Calculated properties

When tantalum mononitride (TaN) (space group P6_3/mmc, No. 194) is calculated with PBEsol, the D(E) averaged from about 0.4 eV below to about 0.4 eV above E_F is 0.158 states/eV per atom.
We ran r2SCAN on K2BaSi4 (space group Ima2, No. 46) and found that its calculated max. energy gap near E_F is 1.415 eV and its calculated energy separation between the highest filled and lowest empty states is 1.415 eV.
When potassium germanium iodide (KGeI3) (space group R3m, No. 160) is calculated with LDA+SOC, the calculated band-gap energy is 0.90 eV.
We ran LDA on a (100) thin film of MgSn (roughly 11 angstroms thick, using the ordered phase's crystallographic axes) and found that its D(E) averaged from about 0.2 eV below to about 0.2 eV above E_F is 0.441 states/eV per atom.
We ran PBEsol on the NaCoF4 (010) surface (space group Cmmm, No. 65) (10.7 Å slab) (remark: doubtful) and found that its surface formation energy is 0.17 J m-2.
We ran PBEsol on the Ru3RhCo2Al6 (100) surface (space group P2/m, No. 10) (6.2 Å slab) and found that its calculated band-gap energy is 0.00 eV.
We ran TPSS on the SnSiO4 (100) surface (space group Pmn2_1, No. 31) (8.9 Å slab) and found that its valence band maximum below the vacuum level is 6.39 eV.
When the rock-salt indium(III) phosphide (001) surface (10.9 Å slab) is calculated with PET-OMat-S (machine-learned potential), the surface formation energy is 0.30 J m-2. Measurements on InP (F-43m) find a surface energy of 0.86 J/m² (single crystal, (110) face, indentation bend fracture).